{"compound": "a-In-Zn-O (cation ratio In:Zn = 1:5)", "system": "In atom (bonded to 6 O at 2.15 to 2.30 Å), defect-free, quenched sample 6", "method": "LAK on r²SCAN geometries", "remark": "such values missed their lab check, which had only other elements; a learned potential made the glass", "quadrupole coupling C_Q of ¹¹⁵In [MHz]": 137}
{"compound": "adsorbate-free Cu(111)", "system": "O atom (bonded to H and C, and to Cu of the surface) of intact adsorbed tBuOH, coverage 1.14 per nm²", "method": "RPBE ΔSCF on r²SCAN+rVV10 geometries", "remark": "not checked against measurements", "core-level O 1s binding-energy shift (relative to O bonded to H and C in gaseous tBuOH, after adding the adsorbate-free surface's work function) [eV]": -0.94}
{"compound": "monoclinic HfO2(001) after fluorination, with 7.6 F atoms/nm² in bridge sites", "system": "F atom (bonded to C; F-C 1.37 Å; one of 3 alike) of intact adsorbed hexafluoroacetylacetone (enol), coverage 0.95 per nm²", "method": "PBEsol ΔSCF on r²SCAN+rVV10 geometries", "remark": "its lab check passed, but had no case like this; one of several forms of this termination; the surface is metastable, as it has a lower form; at best metastable, as a reacted form is lower", "core-level F 1s binding energy (from the vacuum level of the adsorbate-free surface, calibrated to one measured line) [eV]": 692.90}
{"compound": "MgO", "system": "pair made of a substitutional Li impurity at the Mg site and a substitutional Sc impurity at the Mg site (LiMg–ScMg), charge +1, spin 1/2, about Cs symmetry, nucleus: Sc with 6 O at 2.06 to 2.13 Å, part of the defect, 3.6 Å from the atom with the most spin", "method": "r²SCAN on HSE06 geometries", "remark": "HSE06, which gave the structure, may spread the hole too far", "net spin on the atom (in its Voronoi cell) [electrons]": -0.001}
{"compound": "adsorbate-free W(110)", "system": "C atom (bonded to H, 2 C and Ru; one of 2 alike) of intact adsorbed tricarbonyl(1,3-cyclohexadiene)ruthenium, coverage 0.88 per nm²", "method": "PBEsol ΔSCF on r²SCAN+rVV10 geometries", "remark": "not checked against measurements; partly dissociated, with a bond stretched by over 18%", "core-level C 1s binding-energy shift (relative to C bonded to H, 2 C and Ru in gaseous Ru(chd)(CO)3, a mean over 2 such atoms, after adding the adsorbate-free surface's work function) [eV]": -1.43}
{"compound": "MoS2 (6 layers) in stacking configuration AbA→BcB→CaC→AbA→BcB→AbA", "system": "sites lettered from the bottom, anions in capitals", "method": "rev-vdW-DF2 with spin-orbit coupling", "remark": "not checked against measurements", "mean electrostatic potential at layer 2's atoms minus layer 1's (from the bottom) [mV]": -53.0, "mean electrostatic potential at layer 3's atoms minus layer 2's (from the bottom) [mV]": -63.2, "mean electrostatic potential at layer 4's atoms minus layer 3's (from the bottom) [mV]": -63.3, "mean electrostatic potential at layer 5's atoms minus layer 4's (from the bottom) [mV]": -61.6, "mean electrostatic potential at layer 6's atoms minus layer 5's (from the bottom) [mV]": 51.2}
{"compound": "Ga7AlAs8", "space_group": "F-43m", "system": "interstitial Mn, an ordered alloy", "method": "HSE06 hybrid DFT", "remark": "a lower state may be missing; a further charge may be stable; this method missed its lab check", "highest stable charge [e]": 2, "lowest stable charge [e]": 0.00}
{"compound": "decomposition of chemisorbed or physisorbed SiF2CH3 to surface-bound SiFCH3 and F on Co/Si-terminated CoSi2(110)", "method": "harmonic transition-state theory on r²SCAN+rVV10//rev-vdW-DF2", "remark": "the same calculation in rev-vdW-DF2 missed its lab check on barriers", "log10 of the forward rate constant in s⁻¹ (200 °C)": 8.3, "log10 of the forward rate constant in s⁻¹ (300 °C)": 9.1, "log10 of the forward rate constant in s⁻¹ (400 °C)": 9.7, "log10 of the backward rate constant in s⁻¹ (300 °C, per site at unit coverages)": 11.0}